Calculated properties

harmonic transition-state theory on optB88-vdW//rev-vdW-DF2 gives the surface reaction CH3(a) → CH2(a) + H(a) on Rh(211) with CH3 preadsorbed at 7.5 nm⁻² (1.07 nm² cell) (remark: the same calculation in rev-vdW-DF2 missed its lab check on clean surfaces' barriers; an adsorbed state may be short-lived; the layer rearranges into a higher form than its reference, and a lower one may exist) a log10 of the reverse reaction rate per site in s⁻¹ at unit coverages and 300 °C of 8.0.
harmonic transition-state theory on optB88-vdW//rev-vdW-DF2 predicts that the reaction CH3CH2I* → C2H5* + I* on Ru(0001) precovered with 9.8 O per nm² (1.02 nm² cell) (remark: the same calculation in rev-vdW-DF2 missed its lab check on clean surfaces' barriers; the layer rearranges into a higher form than its reference, and a lower one may exist; a structure isn't fully relaxed) has a log10 of the reverse reaction rate per site in s⁻¹ at unit coverages and 300 °C of 4.6.
harmonic transition-state theory on rev-vdW-DF2 gives H abstraction from adsorbed BH2OC(CH3)(CHC(CH3)(O)), giving BHOC(CH3)(CHC(CH3)(O))* + H*, on Ir(211) (remark: this method missed its lab check on barriers; the path may not begin at the reactant's pose; no saddle, as the path falls straight to the products) a log10 of the reverse reaction rate per site in s⁻¹ at unit coverages and 300 °C of 5.9 and a log10 γ at 300 °C, γ = reaction probability per gas-surface collision of 0.0.
harmonic transition-state theory on RPBE//rev-vdW-DF2 predicts that N2O* → NO* + N* on acac-precovered Mo(110) (2.3 acac/nm²) (1.75 nm² cell, acac: acetylacetonate) (remark: the layer has a lower arrangement that the search missed; the barrier may be too high, as the path starts above the reactants' lowest state; the layer rearranges into a higher form than its reference, and a lower one may exist) has a log10 of the reverse reaction rate per site in s⁻¹ at unit coverages and 300 °C of -8.6 and a decadic logarithm of the reactive sticking coefficient at 300 °C in the absence of blocking by the layer of 0.0.
harmonic transition-state theory on r2SCAN+rVV10//rev-vdW-DF2 predicts that the dissociation of adsorbed Si2H6 into adsorbed SiH3SiH2 and H on Ni/Si-terminated NiSi(111) with 6.9 preadsorbed Cl atoms per nm² (1.16 nm² cell) (remark: the same calculation in rev-vdW-DF2 missed its lab check on clean surfaces' barriers; the layer rearranges into a higher form than its reference, and a lower one may exist; the surface itself rearranges) has a log10 of the reverse reaction rate per site in s⁻¹ at unit coverages and 300 °C of 9.8.